Simulation summary

Formula; Space group; Case; Theory; Remark; Result
Al2Mg3O12Si3 garnet; -; Al-on-Si antisite defect (Al_Si); r2SCAN with HSE06 band edges; further charges may be stable; "charge-state transition level (0/-) referenced to the VBM 1.75 eV; charge-state transition level (0/-) under the CBM 5.31 eV"
CaFe3O13P3; P2_1/m; neutral Ca monovacancy (V_Ca), Ca-rich conditions; r2SCAN+U; -; formation energy E_f 11.08 eV
Rb3Tl2I5; C2/m; Sr on Rb's site, site 4i at 0.2 0 0.8; r2SCAN+rVV10 with HSE06 band edges; further charges may be stable; full width at half maximum of the emission band at room temperature for hole capture at charge 0 0.53 eV
ordered Ga0.5Al0.5Sb; I-42d; Al diffusion via vacancies, ion charge: 3, path: the easiest; HSE06 on a learned potential's paths; -; diffusion energy barrier 1.78 eV